We ran rigid-ion Morse (force field) on Sc2SnSiO7 in Cm (remark: doubtful: it relaxed to a cell whose proportions differ from the given one's by over 8%) and found that its lowest optical phonon at the zone centre (negative if imaginary) is -56.62 cm⁻¹.
When rhombohedral CoAg$_{3}$ in #166 is calculated with MACE-MPA-0 (machine-learned potential), the lowest optical phonon at the zone centre (negative if imaginary) is 46.88 cm⁻¹.
We ran PET-OMAD-S (machine-learned potential) on cubic Cs$_{2}$InBiF$_{6}$ in #225 and found that its lowest optical phonon at the zone centre (negative if imaginary) is -69.38 cm⁻¹.
When an ultrathin sheet of GeSe$_{2}$ (ε$_{biax}$ = +3.2% in plane) is calculated with PET-MAD-S 1.6 (machine-learned potential), the lowest optical phonon at the zone centre (negative if imaginary) is 80.72 cm⁻¹.
When L10 TiGa is calculated with r²SCAN, the lowest optical phonon at the zone centre (negative if imaginary) is 200.0 cm⁻¹.
When Sn6C5 in C2/m is calculated with PBE+D3, the lowest optical phonon at the zone centre (negative if imaginary) is 67.13 cm⁻¹.
We ran PET-OMAD-S (machine-learned potential) on tetragonal ordered Sn$_{0.5}$Ge$_{0.5}$S in #123 and found that its lowest optical phonon at the zone centre (negative if imaginary) is -140.3 cm⁻¹.
We ran r2SCAN+rVV10 on PdSeS in P21/c (+1% uniaxial strain along [001], other dimensions held) and found that its lowest optical phonon at the zone centre (negative if imaginary) is 23.80 cm⁻¹.
We ran EAM (force field) on AgAl in Pmmn (+2.4% biaxial strain in the (010) plane) (remark: doubtful: it relaxed to a cell whose proportions differ from the given one's by over 8%) and found that its lowest optical phonon at the zone centre (negative if imaginary) is 86.02 cm⁻¹.
When orthorhombic ZrMoCu$_{6}$ in #25 is calculated with EAM (force field), the lowest optical phonon at the zone centre (negative if imaginary) is 60.70 cm⁻¹.
When ZrO2 in P42/nmc is calculated with optB88-vdW, the lowest optical phonon at the zone centre (negative if imaginary) is 91.02 cm⁻¹.
We ran PBE on cubic ordered Ge$_{0.5}$Si$_{0.5}$O$_{2}$ in #216 (pressurized to 5 GPa) and found that its lowest optical phonon at the zone centre (negative if imaginary) is -172.4 cm⁻¹.
When orthorhombic MoAg in #65 is calculated with PBEsol, the lowest optical phonon at the zone centre (negative if imaginary) is 82.68 cm⁻¹.
When rhombohedral HgZnSSe in #160 is calculated with PBEsol, the lowest optical phonon at the zone centre (negative if imaginary) is 36.36 cm⁻¹.
We ran GFN1-xTB (tight binding) on rhombohedral Ga$_{3}$Al$_{2}$As$_{4}$P in #160 and found that its lowest optical phonon at the zone centre (negative if imaginary) is 38.58 cm⁻¹.
When orthorhombic MnFePtPd in #47 is calculated with PET-OMat-S (machine-learned potential) (remark: not the ground state), the lowest optical phonon at the zone centre (negative if imaginary) is 101.2 cm⁻¹.